crystal, space group, functional, result, experiment
tin(II) selenide, R-3m, rev-vdW-DF2, ρ 5.66 g/cm³; signed distance to the hull of all other phases (positive above) 78 meV atom⁻¹; electronic DOS g(EF) 0.02 per eV per atom, "SnSe (orthorhombic, Pnma): density = 6.18 g/cm³"
InSnO2, I4/mmm, r2SCAN, ρ 6.08 g/cm³; signed distance to the hull of all other phases (positive above) 47 meV atom⁻¹, -
V3BN, P-3m1, r2SCAN, ρ 5.84 g/cm³; signed distance to the hull of all other phases (positive above) 189 meV atom⁻¹; E_coh per atom 5.83 eV/atom; electronic DOS g(EF) 0.56 per eV per atom, -
TlPdTe, Pnma, r2SCAN, ρ 9.05 g/cm³; E_coh per atom 3.08 eV/atom; electronic DOS g(EF) 0.369 per eV per atom, -
Hf2GeN4, Fd-3m, r2SCAN, ρ 9.48 g/cm³; signed distance to the hull of all other phases (positive above) 123 meV atom⁻¹; E_coh per atom 6.29 eV/atom; electronic DOS g(EF) 0.08 per eV per atom, -
Tc2OsC, P-6m2, r2SCAN, ρ 13.82 g/cm³; signed distance to the hull of all other phases (positive above) 14 meV atom⁻¹; E_coh per atom 7.13 eV/atom; electronic DOS g(EF) 0.45 per eV per atom, -
DyAuAl, Pnma, r2SCAN, ρ 10.40 g/cm³; signed distance to the hull of all other phases (positive above) -52 meV atom⁻¹; electronic DOS g(EF) 0.50 per eV per atom, -
NaPtSeS, C2/m, r2SCAN+rVV10, ρ 7.04 g/cm³; signed distance to the hull of all other phases (positive above) 75 meV atom⁻¹; E_coh per atom 3.98 eV/atom; electronic DOS g(EF) 0.01 per eV per atom, -
V3SbO10, P1, r2SCAN, ρ 4.86 g/cm³; signed distance to the hull of all other phases (positive above) 47 meV atom⁻¹; E_coh per atom 5.39 eV/atom, -
AgAlGeSe4, I-4, r2SCAN, ρ 4.88 g/cm³; signed distance to the hull of all other phases (positive above) -1 meV atom⁻¹; E_coh per atom 3.48 eV/atom, -
Ni5Si2B, I4/mcm, r2SCAN, ρ 7.46 g/cm³; signed distance to the hull of all other phases (positive above) 24 meV atom⁻¹; E_coh per atom 5.27 eV/atom; electronic DOS g(EF) 0.30 per eV per atom, -
Sr2NiO4, Fd-3m, r2SCAN, ρ 4.64 g/cm³; signed distance to the hull of all other phases (positive above) 452 meV atom⁻¹; E_coh per atom 4.59 eV/atom; electronic DOS g(EF) 0.46 per eV per atom, -